First-principles data

formula & case & theory & remark & result \\
\hline
p-OSG (SiCOH) with 2 CH3 per 3 Si (cell composition Si₂₇C₁₈O₄₅H₅₄) & reaction Si-O + HF → Si-F + H-O of one molecule with one Si-O bond, one representative site, d(Si–O) = 1.63 Å, ∠Si–O–Si = 133°, attacked Si bound to 3 O + 1 C, leaving O to 2 Si & rev-vdW-DF2 on r2SCAN+rVV10 geometries & the same calculation in r2SCAN+rVV10 missed its lab check on reaction energies; the glass is a bond-switching model & energy of the product minus that of the free molecule plus the empty glass -0.26 eV \\
the reaction SiH3OC(CH3)(CHC(CH3)(O))* → acac* + SiH3* on Ni/Si-terminated NiSi(111) & acac: acetylacetonate & RPBE//rev-vdW-DF2 & not checked against measurements; a lower, chelated state may have been missed & ΔE of reaction with adsorbates at infinite separation -1.02 eV \\
bare W(110) & reaction HfCp2Cl2 → Hf(C5H5)2Cl* + Cl* (HfCp2Cl2 = dichlorobis(cyclopentadienyl)hafnium) at a full inhibitor layer of bis(dimethylamino)dimethylsilane (bound by SiMe2(NMe2)2 → SiC4H12N* + C2H6N*; 1.3 per nm²), 1.48 nm² cell & r2SCAN+rVV10 & not checked against measurements; a product has no bond to the surface, and might desorb; the inhibitors move aside, over an unknown barrier & E(adsorbed products) − E(separated reactants) 0.47 eV \\
splitting of chemisorbed SiClN(CH₃)₂ into adsorbed SiN(CH₃)₂ and a chlorine adatom on Si-terminated CoSi₂(111) & - & RPBE//rev-vdW-DF2 & not checked against measurements & ΔE of reaction with adsorbates at infinite separation -0.01 eV \\
Cu(100), with half a layer of Cl in fourfold hollows (c(2×2)) & reaction Cl* + H2 → H* + HCl, 1.01 nm² surface unit cell & optB88-vdW//r2SCAN+rVV10 & not checked against measurements & E(adsorbed products) − E(separated reactants) 0.81 eV; energy of the separated products relative to the separated reactants 1.01 eV; desorption energy of the gaseous by-product 0.20 eV \\
splitting of chemisorbed AlBrCl into adsorbed AlBr and a chlorine adatom on Al-terminated Al₃Ti(110) & - & optB88-vdW//rev-vdW-DF2 & this method puts whole depositions too far uphill & ΔE of reaction with adsorbates at infinite separation 0.36 eV \\
amorphous SiCN:H with a hydrogen content of 21 at.% (simulation cell Si₄₆N₃₂C₂₆H₂₈) & reaction Si-C + HF → Si-F + H-C of one molecule with one Si-C bond, one 2.03 Å bond chosen for a low-energy saddle point, first shell 2 N + 2 C around the attacked Si and 4 Si around the leaving C, whose remaining bonds make angles of 112°, 121° and 131° with that bond & rev-vdW-DF2 on r2SCAN+rVV10 geometries & the same calculation in r2SCAN+rVV10 missed its lab check on reaction energies; the glass is a bond-switching model; this glass's gap and easiest reactions may be those of defects & energy of the product minus that of the free molecule plus the empty glass -1.28 eV \\
Al(CH₃)₂Cl₂(ads) + Ti(CH₃)Cl₂(ads) → Ti(CH₃)₂Cl₂(ads) + Al(CH₃)Cl₂(ads) on Al-terminated γ-TiAl(110) & - & optB88-vdW//rev-vdW-DF2 & this method puts whole depositions too far uphill & ΔE of reaction with adsorbates at infinite separation -0.47 eV \\
(2×1)-reconstructed Si(100) surface with each dimer atom capped by a single H & etch step (*Si)2(*SiH)SiF + HF(g) → (*Si)(*SiH)SiF2 + *SiH (HF breaking the Si-Si back bond; doped with As; As in place of a subsurface Si, two bonds from the site), 1.18 nm² supercell & RPBE//r2SCAN+rVV10 & not checked against measurements; a state is metallic, and so sensitive to the k-mesh; for very heavy doping, and the dopant's effect is uncertain by about 0.1 eV & energy of reaction (infinitely separated reactants to product) -0.25 eV \\
amorphous Ta₂O₅ with 4.7 OH/nm² & reaction Hacac → acac* + H* (by O-H scission; Hacac = acetylacetone (enol)), 1.27 nm² surface unit cell & HSE06-D3(BJ)//r2SCAN+rVV10 & not checked against measurements; one patch of a glass that a learned potential made; the product is barely a minimum; the slab has a lower form & E(adsorbed products) − E(separated reactants) -1.10 eV \\
CHCCHCC* fragmentation step giving CHCCH* + C2* on an Mo(110) slab & - & RPBE//rev-vdW-DF2 & not checked against measurements & ΔE of reaction with adsorbates at infinite separation -0.43 eV \\
the reaction Al(C2H5)2Cl* → Al(C2H5)Cl* + C2H5* on Al/Rh-terminated RhAl(110) & - & RPBE//rev-vdW-DF2 & this method puts whole depositions too far uphill & ΔE of reaction with adsorbates at infinite separation -0.26 eV \\